| Compound | Space group | Case | Functional | Remark | Result |
|---|---|---|---|---|---|
| Co$_{4}$ZnGa$_{3}$ | P4/mmm | neutral Co vacancy (V$_{Co}$) (next to 8 Ga), 32-atom cell | r²SCAN | doubtful | spin polarization around the Fermi energy -0.86 %; net magnetic moment of the simulation cell (spin only) 0.409 μ_B; largest on-site spin moment 1.070 μ_B |
| Zr$_{3}$Ir | Pm$\bar{3}$n | - | PBEsol | doubtful: the cell is unstable against strain in DFT | elastic stiffness c11 202.4 GPa; elastic stiffness c12 125.7 GPa; elastic stiffness c44 -23.97 GPa |
| ScAlN$_{2}$ | Cm | neutral Sc vacancy (V$_{Sc}$) (site 3 of 3), 36-atom cell | r²SCAN | - | avg. 1NN radial relaxation around the defect (+ outward, − inward) 0.110 Å; maximum displacement of a host atom from its unrelaxed position 0.200 Å |
| AlIn$_{2}$Ga$_{5}$As$_{7}$Sb | Pm | - | MACE-MPA-0+D3(BJ) (machine-learned potential) | - | bulk modulus B 63 GPa |
| K$_{2}$AsHF$_{6}$ | P1 | neutral F vacancy (V$_{F}$) (site 2 of 6), 30-atom cell | PBEsol | - | net magnetic moment of the simulation cell (spin only) 1 μ_B; largest on-site spin moment 0.205 μ_B |
| PbSnSeTe | P2/m | substitutional S on the Te site (S$_{Te}$) (next to 2 Pb and 4 Sn), 25% S | LDA | - | theoretical HOMO-LUMO gap 0.000 eV |
| Ta$_{2}$WMo$_{2}$ | Fmm2 | (010) slab, 9.1 Å film | EAM (force field) | - | specific surface energy 2.2 J/m2 |
| YCuO$_{3}$ | Pbcm | substitutional Zn on the Cu site (Zn$_{Cu}$), 1 in 8 | HSE06 | - | theoretical max. energy gap near E$_{F}$ 1.487 eV; theoretical HOMO-LUMO gap 1.487 eV; net magnetic moment of the simulation cell (spin only) 1 μ_B; largest on-site spin moment 0.247 μ_B |